Relaxed structures from a DFT study of the reaction O-H* + SiI4 → O-SiI3* + HI (first ligand exchange) on hydroxylated α-Al2O3(0001), with 15.3 bridging OH per nm²

They can include metastable forms, forms that only their symmetry keeps from distorting, and reference structures, such as a clean host or a free molecule. Many lattices were held, and may come from another functional. Learned potentials proposed many of the starting structures, and made any amorphous part.

A slab (49 Al, 20 H, 3 I, 84 O and 1 Si atoms), relaxed in r2SCAN+rVV10 with the first 35 atoms held:
157
Lattice="12.5758 0 0 -6.2879 10.891 0 0 0 25" pbc="T T F"
Al 0.001 0 6
Al 8.085 1.556 6
Al 3.594 3.112 6
Al -0.897 4.668 6
Al 7.187 6.224 6
Al 2.696 7.78 6
Al -1.796 9.335 6
O 11.002 0.59 6.137
O 1.299 1.069 6.137
O 3.871 1.453 6.137
O 6.511 2.146 6.137
O 9.383 2.625 6.137
O -0.621 3.009 6.137
O 2.019 3.702 6.137
O 4.892 4.181 6.137
O 7.464 4.565 6.137
O -2.472 5.258 6.137
O 0.401 5.737 6.137
O 2.972 6.121 6.137
O 5.612 6.814 6.137
O -4.091 7.293 6.137
O -1.519 7.677 6.137
O 1.121 8.369 6.137
O 3.994 8.848 6.137
O 6.565 9.233 6.137
O -3.37 9.925 6.137
O -0.498 10.404 6.137
O 2.074 10.789 6.137
Al 5.391 1.038 7.002
Al 0.899 2.594 7.002
Al 8.984 4.149 7.002
Al 4.492 5.705 7.002
Al 0.001 7.261 7.002
Al -4.491 8.817 7.002
Al 3.594 10.373 7.002
Al 2.695 0.519 7.282
Al 10.78 2.072 7.278
Al 6.29 3.629 7.278
Al 1.8 5.186 7.278
Al -2.696 6.743 7.273
Al 5.39 8.299 7.28
Al 0.901 9.856 7.275
O 4.277 0.072 8.279
O 6.788 0.558 8.273
O 9.601 0.93 8.275
O -0.213 1.623 8.278
O 2.296 2.127 8.297
O 5.111 2.494 8.287
O 7.872 3.174 8.275
O 10.38 3.669 8.27
O 0.623 4.045 8.288
O 3.379 4.725 8.291
O 5.884 5.218 8.282
O 8.699 5.597 8.27
O -1.12 6.292 8.265
O 1.399 6.781 8.273
O 4.205 7.148 8.278
O 6.972 7.845 8.273
O -3.092 8.341 8.271
O -0.284 8.713 8.273
O 2.479 9.401 8.272
O 4.993 9.893 8.274
O -4.773 10.269 8.275
Al 8.09 1.549 9.149
Al -0.909 4.667 9.133
Al 7.188 6.221 9.143
Al 2.695 7.784 9.149
Al -1.799 9.34 9.147
Al 3.606 3.108 9.174
Al -6.285 10.89 9.156
Al 5.395 1.038 9.613
Al 0.899 2.591 9.617
Al 8.976 4.141 9.603
Al 4.494 5.702 9.611
Al -0.01 7.283 9.586
Al -4.493 8.818 9.604
Al 3.597 10.367 9.609
O 7.464 4.785 10.449
O 0.169 5.642 10.416
O 5.808 6.7 10.45
O 8.311 7.182 10.445
O 3.809 8.727 10.446
O 8.367 0.114 10.456
O 11.192 0.473 10.462
O 1.114 0.963 10.463
O 3.867 1.683 10.46
O 6.71 2.033 10.454
O 9.204 2.514 10.459
O -0.626 3.233 10.451
O 2.222 3.62 10.537
O 4.68 4.09 10.526
O -2.298 5.139 10.455
O 2.962 6.302 10.466
O -1.519 7.902 10.452
O 1.316 8.242 10.451
O 6.568 9.457 10.453
O -3.179 9.811 10.454
O -0.674 10.294 10.461
Al 1.693 5.219 11.283
Al 2.699 0.507 11.38
Al 10.785 2.06 11.384
Al 6.307 3.632 11.39
Al -2.691 6.742 11.375
Al 5.404 8.295 11.395
Al 0.921 9.832 11.381
Al 12.556 0.004 11.734
Al 8.07 1.568 11.716
Al -0.951 4.674 11.702
Al 7.192 6.25 11.701
Al 2.729 7.774 11.725
Al -1.805 9.35 11.711
Al 3.596 3.118 11.785
O 5.169 2.614 12.522
O 0.626 4.231 12.508
O 1.605 6.605 12.528
O 6.957 0.422 12.609
H 4.827 0.589 12.635
O 9.609 1.096 12.561
O -0.418 1.536 12.62
O 2.441 1.968 12.587
H 0.345 2.14 12.639
O 7.668 3.093 12.619
O -2.041 3.544 12.611
O 6.043 5.132 12.563
O 8.721 5.76 12.551
O -1.314 6.206 12.603
H -0.584 6.848 12.607
O 4.259 7.361 12.575
O 6.8 7.769 12.594
O -2.933 8.218 12.592
H 7.547 8.39 12.621
O -0.265 8.856 12.562
O 2.282 9.288 12.61
O 5.122 9.768 12.578
O -4.759 10.421 12.553
O -2.212 10.862 12.614
H 8.421 3.707 12.662
H 4.526 6.434 12.659
H 3.05 9.887 12.66
O 3.288 4.451 13.123
H 7.375 0.136 13.427
H 2.757 1.674 13.449
H 5.443 2.628 13.441
H -1.637 3.26 13.437
H 0.707 4.512 13.425
H 6.345 4.904 13.447
H -2.557 7.939 13.432
H 5.362 9.402 13.434
H 9.777 1.346 13.471
H 8.864 6.017 13.463
H 1.624 6.496 13.482
H -0.115 9.155 13.461
H -4.584 10.623 13.473
Si 3.392 4.497 14.698
I 5.056 6.004 15.694
I 3.865 2.301 15.78
I 1.26 5.221 15.795

A slab (49 Al, 20 H, 3 I, 84 O and 1 Si atoms), relaxed in r2SCAN+rVV10 with the first 35 atoms held:
157
Lattice="12.5758 0 0 -6.2879 10.891 0 0 0 25" pbc="T T F"
Al 0.001 0 6
Al 8.085 1.556 6
Al 3.594 3.112 6
Al -0.897 4.668 6
Al 7.187 6.224 6
Al 2.696 7.78 6
Al -1.796 9.335 6
O 11.002 0.59 6.137
O 1.299 1.069 6.137
O 3.871 1.453 6.137
O 6.511 2.146 6.137
O 9.383 2.625 6.137
O -0.621 3.009 6.137
O 2.019 3.702 6.137
O 4.892 4.181 6.137
O 7.464 4.565 6.137
O -2.472 5.258 6.137
O 0.401 5.737 6.137
O 2.972 6.121 6.137
O 5.612 6.814 6.137
O -4.091 7.293 6.137
O -1.519 7.677 6.137
O 1.121 8.369 6.137
O 3.994 8.848 6.137
O 6.565 9.233 6.137
O -3.37 9.925 6.137
O -0.498 10.404 6.137
O 2.074 10.788 6.137
Al 5.39 1.038 7.002
Al 0.899 2.594 7.002
Al 8.984 4.149 7.002
Al 4.492 5.705 7.002
Al 0.001 7.261 7.002
Al -4.49 8.817 7.002
Al 3.594 10.373 7.002
Al 2.695 0.515 7.28
Al 10.777 2.071 7.281
Al 6.293 3.629 7.278
Al 1.797 5.191 7.273
Al -2.696 6.745 7.277
Al 5.392 8.3 7.279
Al 0.899 9.856 7.28
O 4.275 0.071 8.282
O 6.785 0.56 8.28
O 9.598 0.932 8.282
O -0.217 1.626 8.286
O 2.293 2.118 8.281
O 5.11 2.491 8.279
O 7.872 3.173 8.283
O 10.385 3.66 8.278
O 0.613 4.043 8.285
O 3.38 4.729 8.276
O 5.892 5.219 8.276
O 8.703 5.593 8.274
O -1.115 6.292 8.27
O 1.399 6.784 8.278
O 4.213 7.154 8.267
O 6.975 7.845 8.272
O -3.094 8.342 8.27
O -0.283 8.715 8.278
O 2.474 9.405 8.276
O 4.99 9.897 8.276
O -4.776 10.27 8.275
Al 3.603 3.107 9.132
Al -0.913 4.669 9.135
Al 8.086 1.549 9.165
Al 7.198 6.222 9.151
Al 2.705 7.795 9.153
Al -1.803 9.337 9.158
Al 6.286 10.885 9.157
Al 5.393 1.03 9.617
Al 0.888 2.576 9.604
Al 8.974 4.135 9.617
Al 4.523 5.71 9.589
Al -0.016 7.29 9.594
Al -4.494 8.814 9.607
Al 3.589 10.376 9.623
O -2.281 5.128 10.445
O 0.202 5.632 10.43
O 2.993 6.343 10.414
O 5.819 6.699 10.432
O 8.306 7.179 10.449
O -1.534 7.905 10.439
O 3.798 8.737 10.446
O 8.352 0.118 10.467
O 11.188 0.482 10.479
O 1.102 0.956 10.462
O 3.856 1.685 10.454
O 6.688 2.037 10.473
O 9.204 2.516 10.482
O -0.588 3.233 10.517
O 2.201 3.617 10.463
O 4.685 4.085 10.489
O 7.457 4.781 10.464
O 1.308 8.227 10.483
O 6.56 9.452 10.452
O -3.191 9.813 10.461
O -0.686 10.291 10.47
Al 1.798 5.254 11.172
Al 2.678 0.509 11.387
Al 10.78 2.063 11.438
Al 6.295 3.628 11.419
Al -2.697 6.741 11.37
Al 5.391 8.28 11.376
Al 0.902 9.842 11.413
Al 8.054 1.57 11.741
Al 3.59 3.106 11.693
Al -0.913 4.689 11.704
Al 7.171 6.237 11.72
Al -1.821 9.359 11.736
Al 6.254 10.866 11.731
Al 2.676 7.775 11.761
O 2.358 2.066 12.524
O 8.715 5.752 12.549
O -1.308 6.214 12.526
O 4.248 7.292 12.468
O -0.275 8.858 12.548
O 4.038 0.005 12.605
O 6.917 0.437 12.597
O 9.587 1.109 12.577
O 5.09 2.666 12.579
O 7.647 3.096 12.63
O -1.971 3.563 12.629
O 6.006 5.123 12.577
O 1.661 6.52 12.636
H -0.61 6.883 12.619
O 6.772 7.757 12.6
O -2.94 8.213 12.6
H 7.528 8.366 12.647
O 2.258 9.292 12.629
O 5.112 9.738 12.578
O -4.769 10.449 12.564
H 4.794 0.613 12.669
O -0.491 1.438 12.684
H 1.09 3.407 12.677
H 8.38 3.735 12.672
O 0.762 4.338 12.676
O 3.172 4.648 12.725
H 3.957 5.252 12.729
H 3.028 9.885 12.686
H 0.247 1.896 13.091
H 4.411 7.334 13.423
H 7.21 0.169 13.473
H 9.779 1.264 13.502
H 2.55 1.919 13.468
H 5.226 2.849 13.511
H -1.711 3.389 13.538
H 6.232 4.947 13.495
H 8.895 5.974 13.464
H -2.588 7.95 13.458
H -0.064 8.857 13.487
H 5.391 9.454 13.453
H -4.563 10.605 13.488
Si 1.824 5.384 13.873
I -0.015 6.401 15.431
I 1.805 3.136 15.485
I 3.729 6.33 15.478
